DFT results

Ir2MoSi2Zr (Pmn21) by r2SCAN meta-GGA → average DOS within approximately ±0.4 eV of the Fermi level 0.505 states/eV per atom
Pb5CdTe6 (C2/m) by MACE-MPA-0 (machine-learned potential) → mean atomic volume 34 Å3/atom
ordered Hf0.5Zr0.5O2 (Cmmm), neutral zirconium-site vacancy (V(Zr)), 24-atom cell by DFT (PBE) → maximum atom-resolved spin moment 0.611 μ_B
Pt2Sn3 (0001) surface (P63/mmc), 6.5 Å film by DFT (PBE) (remark: doubtful: it includes the strain energy of another functional's geometry) → surface energy σ 0.7 J/m^2
ordered In0.5Ga0.5S0.5Se0.5 (R3m), two-dimensional (2D) nanosheet, 4 layers by PBE+D3(BJ) → mean nearest-neighbor separation 2.508 angstrom, geometric thickness (center to center of the outermost atoms) 29.02 angstrom, average interlayer distance d 8.003 angstrom
B2Ru3Y (P6/mmm), neutral yttrium-site vacancy (V(Y)), 36-atom cell, from the pure elements by r2SCAN meta-GGA → E_f 4.3 eV
CoNi3Si8 (Pm-3m), neutral silicon-site vacancy (V(Si)), 24-atom cell by SCAN → average DOS within approximately ±0.4 eV of the Fermi level 0.255 states/eV per atom
Ag4BC3 (P-6m2) by LAK (remark: doubtful: it includes the strain energy of another functional's geometry) → enthalpy of mixing ΔH_mix from the P63/mmc end members AgB and AgC -26.11 meV atom⁻¹